[vdW-DF] half-Heusler RhSbTi: formation energy = -0.72 eV atom⁻¹
[DFT-LDA] strontium zinc germanide (SrZn2Ge2) (#164): formation energy = -0.23 eV atom⁻¹
[r2SCAN+D3(BJ)-ATM] Ba-Ru-Sn compound BaRu2Sn (#166): formation energy = -0.03 eV atom⁻¹
[DFT (r2SCAN)] tungsten vanadium carbide (W3VC4) (#35): formation energy = -0.22 eV atom⁻¹
[optB88-vdW] ordered HfTe0.75Se0.25 (#5) (remark: doubtful: it includes the strain energy of another functional's geometry): formation energy = -0.73 eV atom⁻¹
[DFT (r2SCAN)] lutetium hafnium germanide (LuHfGe4) (#6): formation energy = -0.55 eV atom⁻¹
[WC] BaB2ZrO6 (R-3) (remark: doubtful: it includes the strain energy of another functional's geometry): formation energy = -3.00 eV atom⁻¹
[r2SCAN+D4] silver tetrathiophosphate (#31): formation energy = -0.32 eV atom⁻¹
[SevenNet-l3i5 (machine-learned potential)] YAg2Zn2 (I4/mmm): formation energy = -0.29 eV atom⁻¹
[PET-OMAD-S (machine-learned potential)] Sb3ScSeTe5 (#160) (remark: doubtful: it includes the strain energy of another functional's geometry): formation energy = -0.42 eV atom⁻¹
[DFT (PBEsol)] barium palladium bismuth oxide (BaPdBiO6) (#149): formation energy = -1.15 eV atom⁻¹
[PET-OMat-S (machine-learned potential)] Li2Be2PBi (P4mm): formation energy = -0.24 eV atom⁻¹
[hybrid DFT (HSE06)] lanthanum zinc germanide (LaZnGe) (#191) (remark: doubtful: it includes the strain energy of another functional's geometry): formation energy = -0.56 eV atom⁻¹
[hybrid DFT (HSE06)] Be2Cd3STe4 (#160): formation energy = -0.43 eV atom⁻¹
[PET-OMAD-S (machine-learned potential)] Cd-Al compound Cd2Al (#189): formation energy = 0.12 eV atom⁻¹
[DFT (r2SCAN)] silver tin antimonide (AgSn2Sb) (#166): formation energy = 0.13 eV atom⁻¹
[DFT (PBEsol)] Sc-Ni-Zn compound Sc3NiZn2 (#123): formation energy = -0.42 eV atom⁻¹
[r2SCAN-L] palladium gold indium antimonide (PdAu2InSb2) (#115): formation energy = -0.01 eV atom⁻¹
[MACE-MPA-0 (machine-learned potential)] Li-Ag compound Li5Ag (#189): formation energy = -0.10 eV atom⁻¹
[r2SCAN+D3(BJ)-ATM] calcium zinc oxide (Ca3ZnO4) (#6): formation energy = -2.72 eV atom⁻¹
[PBEsol+D3] ordered Sr0.25Ba0.75S (#65): formation energy = -2.37 eV atom⁻¹
[SevenNet-l3i5 (machine-learned potential)] La-Pd-Ag compound LaPd2Ag3 (#191): formation energy = -0.41 eV atom⁻¹
[PBEsol+D3(BJ)] gold tin sulfide (Au2SnS3) (#9) (remark: doubtful: it includes the strain energy of another functional's geometry): formation energy = -0.13 eV atom⁻¹
[DFT (r2SCAN)] CdZn4Se4Te (Cm): formation energy = -0.76 eV atom⁻¹
[hybrid DFT (HSE06)] BiGaO3 (Pmc21): formation energy = -1.50 eV atom⁻¹
[DFT (r2SCAN)] zirconium titanium molybdenum germanide (ZrTi2MoGe2) (#99): formation energy = -0.52 eV atom⁻¹
[mBEEF] ordered WS1.5Se0.5 (#44) (remark: doubtful: it includes the strain energy of another functional's geometry): formation energy = -0.45 eV atom⁻¹
[MACE-MPA-0 (machine-learned potential)] Ti-Ir-Pt-Ni compound TiIrPtNi (#47): formation energy = -0.72 eV atom⁻¹
[hybrid DFT (HSE06)] Hf-Au-Al compound HfAuAl (#194): formation energy = -0.57 eV atom⁻¹
[hybrid DFT (HSE06)] TaAs (I41md): formation energy = -0.73 eV atom⁻¹
[DFT (PBEsol)] tantalum tungsten molybdenum carbide (Ta2WMoC4) (#25): formation energy = -0.24 eV atom⁻¹
[DFT (r2SCAN)] Ag3S2Te2V (#35): formation energy = -0.36 eV atom⁻¹